r²SCAN predicts that Ga₄AuNi₃Y₂ (space group P-4m2) has a Ga 4s PDOS per atom integrated over occupied states of 1.2, an occupied Ga 4s band centre relative to E_F of -6.83 eV, a Ga 4p PDOS per atom integrated over occupied states of 2.4 and an occupied Ga 4p band centre relative to E_F of -3.03 eV.
r²SCAN predicts that Pd₂CaSi (space group Pnma) has a Pd 4d PDOS per atom integrated over occupied states of 9.4, an occupied Pd 4d band centre relative to E_F of -3.32 eV, a Si 3p PDOS per atom integrated over occupied states of 3.2 and an occupied Si 3p band centre relative to E_F of -3.25 eV.
r²SCAN gives Sn₂PtNiLa (space group P2₁/m) a Pt 5d PDOS per atom integrated over occupied states of 9.0, an occupied Pt 5d band centre relative to E_F of -3.72 eV, a Sn 5s PDOS per atom integrated over occupied states of 1.4, an occupied Sn 5s band centre relative to E_F of -7.88 eV, a Sn 5p PDOS per atom integrated over occupied states of 2.8 and an occupied Sn 5p band centre relative to E_F of -3.24 eV.
r²SCAN gives GaCuAu₂ (space group P4/mmm) an Au 5d PDOS per atom integrated over occupied states of 9.7, an occupied Au 5d band centre relative to E_F of -5.22 eV, a Cu 3d PDOS per atom integrated over occupied states of 9.8, an occupied Cu 3d band centre relative to E_F of -2.70 eV, a Ga 4s PDOS per atom integrated over occupied states of 1.4 and an occupied Ga 4s band centre relative to E_F of -7.06 eV.